Simulation summary

At the GGA-PBEsol level, the band of the C-H stretch of CH2 bonded to C and N (the higher in wavenumber of 2 such; one mode per cell) at the reacting site after the step O-H* + Hf(NEtMe)4 → O-Hf(NEtMe)3* + HNEtMe on (OH + H)/Si(100)-(2×1) with one pair on every dimer and all pairs oriented alike along the row (cell area 1.2 nm²) (remark: not checked against measurements; the product may have lower forms) shows an IR band intensity per simulation cell (electric field along the surface normal) of 0.1 km/mol.